Computed values

Mg6GaGe2 in P-62m
functional: DFT (r2SCAN)
mean ε2 of the transitions between bands from 800 to 2500 nm: 17.3
mean absorption of a small sphere in water from 700 to 1350 nm: 4.1 μm² per μm³
mean absorption of a small sphere in water from 400 to 700 nm: 8.6 μm² per μm³

K2Na6PdGa in #129
functional: DFT (r2SCAN)
mean ε2 of the transitions between bands from 800 to 2500 nm: 9.0
mean absorption of a small sphere in water from 700 to 1350 nm: 3.6 μm² per μm³
mean absorption of a small sphere in water from 400 to 700 nm: 124.2 μm² per μm³

Sc4CN3 in Pm-3m
functional: DFT (r2SCAN)
mean ε2 of the transitions between bands from 800 to 2500 nm: 7.9
mean absorption of a small sphere in water from 700 to 1350 nm: 17.2 μm² per μm³
mean absorption of a small sphere in water from 400 to 700 nm: 17.2 μm² per μm³

CaMgNi4 in F-43m
functional: DFT (r2SCAN)
mean ε2 of the transitions between bands from 800 to 2500 nm: 48.6
mean absorption of a small sphere in water from 700 to 1350 nm: 4.4 μm² per μm³
mean absorption of a small sphere in water from 400 to 700 nm: 23.9 μm² per μm³

MgPtSn in #186
functional: DFT (r2SCAN)
mean ε2 of the transitions between bands from 800 to 2500 nm: 19.6
mean absorption of a small sphere in water from 700 to 1350 nm: 4.2 μm² per μm³
mean absorption of a small sphere in water from 400 to 700 nm: 24.1 μm² per μm³

CaPtSn in F-43m
functional: DFT (r2SCAN)
mean ε2 of the transitions between bands from 800 to 2500 nm: 24.1
mean absorption of a small sphere in water from 700 to 1350 nm: 6.2 μm² per μm³
mean absorption of a small sphere in water from 400 to 700 nm: 28.9 μm² per μm³

NbNi4Zn in #216
functional: DFT (r2SCAN)
mean ε2 of the transitions between bands from 800 to 2500 nm: 61.1
mean absorption of a small sphere in water from 700 to 1350 nm: 3.8 μm² per μm³
mean absorption of a small sphere in water from 400 to 700 nm: 12.6 μm² per μm³

MgIrB in #180
functional: DFT (r2SCAN)
mean ε2 of the transitions between bands from 800 to 2500 nm: 18.4
mean absorption of a small sphere in water from 700 to 1350 nm: 5.0 μm² per μm³
mean absorption of a small sphere in water from 400 to 700 nm: 10.9 μm² per μm³

Sr7LaPt2 in Cmmm
functional: DFT (r2SCAN)
mean ε2 of the transitions between bands from 800 to 2500 nm: 28.6
mean absorption of a small sphere in water from 700 to 1350 nm: 7.0 μm² per μm³
mean absorption of a small sphere in water from 400 to 700 nm: 56.0 μm² per μm³

Hf5Te4 in #87
functional: DFT (r2SCAN)
mean ε2 of the transitions between bands from 800 to 2500 nm: 31.2
mean absorption of a small sphere in water from 700 to 1350 nm: 6.8 μm² per μm³
mean absorption of a small sphere in water from 400 to 700 nm: 19.0 μm² per μm³

BaNbO3 in #195
functional: DFT (r2SCAN)
mean ε2 of the transitions between bands from 800 to 2500 nm: 3.4
mean absorption of a small sphere in water from 700 to 1350 nm: 6.3 μm² per μm³
mean absorption of a small sphere in water from 400 to 700 nm: 6.4 μm² per μm³

Ca7ZrIrZn in #129
functional: DFT (r2SCAN)
mean ε2 of the transitions between bands from 800 to 2500 nm: 18.6
mean absorption of a small sphere in water from 700 to 1350 nm: 8.1 μm² per μm³
mean absorption of a small sphere in water from 400 to 700 nm: 51.3 μm² per μm³